formula, symmetry, case, functional, VBM depth below vacuum [eV]
In2IrO6, P42/mnm, "(100) surface, ending in O over 2 O, from the bulk band edges", r²SCAN, 7.05
orthorhombic BaBeF₄ (barium beryllium fluoride), Pnma, "(001) facet, outermost layer F, subsurface F and Ba, from the bulk band edges", r²SCAN, 8.87
tetragonal CuZn₂AlS₄ (copper zinc aluminum sulfide), I4̄2m, "(110) facet, outermost layer Zn₂S₂, subsurface CuAlS₂, from the bulk band edges", r²SCAN, 5.72
monoclinic CaNb₂O(P₄O₁₃)(P₂O₇), C2/m, "(111̄) facet, outermost layer a half-occupied layer of O, subsurface Ca, from the bulk band edges", HSE06, 9.89
tetragonal YScO₂S, P4mm, "(100) facet, outermost layer a half-occupied layer of YO, subsurface ScOS, from the bulk band edges", HSE06, 4.90
trigonal BaBPO₅ (barium borophosphate), P3₂21, "(112̄0) facet, outermost layer 2 O, subsurface BaP, 2 O and 2 B, from the bulk band edges", HSE06, 7.86
monoclinic Ag₂CuP₄O₁₂, C2/c, "(001) facet, outermost layer Ag (out of AgPO₂), subsurface O, O, P, O, PO₂ (out of AgPO₂), CuO₂ and AgPO₂, from the bulk band edges", r²SCAN, 5.93
BaGe4O9, P321, "(10-10) surface, ending in GeO2 over GeO2, from the bulk band edges", HSE06, 9.36